First-principles data

Task: estimate the r2SCAN shifted to the HSE06 gap result for BaZn2(BO3)2 in P-1.
Answer: refractive index (589 nm, 44° from c) 1.65, refractive index for 589 nm light polarised at an angle of 32° to the b-axis 1.70 and refractive index (589 nm, 57° from c) 1.73

Q: What does DFT-r2SCAN give for SrAlOsO6 in P312?
A: The m* of holes parallel to the (001) plane is 3.0 m_e and the hole effective mass along c is 4.7 m_e.

Q: What does r2SCAN+rVV10 give for monoclinic MnPtSe4 in P2/m (remark: metallic, and in good metals electrons carry most of the heat)?
A: The ratio of bulk to shear moduli (K/G) is 1.63, the longitudinal wave velocity is 2.90 km s⁻¹, the transverse wave speed c_T is 1.68 km s⁻¹, the v_m is 1.87 km s⁻¹, the Debye temperature (Θ_D) is 200 K and the κ_L,min is 0.45 W m-1 K-1.

Task: estimate the DFT-r2SCAN result for orthorhombic Y3MgN in Pmmm.
Answer: visible light transmittance of a 10 nm film 33 %, bandwidth of hyperbolic dispersion 0.00 eV and average imaginary part of the interband relative permittivity (800–2500 nm) 24